Simulation summary

According to r²SCAN, H_i migration in Pd2Si (dipalladium silicide) (space group P-62m, no. 189) (at the energy maximum along the (001) in-plane migration path, 3 Pd and 2 Si around H) has an energy ħω of the lower of the two H modes transverse to the diffusion path (frozen lattice) of 57 meV and a vibrational quantum of H for the higher of two modes orthogonal to the reaction coordinate (rigid host) of 75 meV.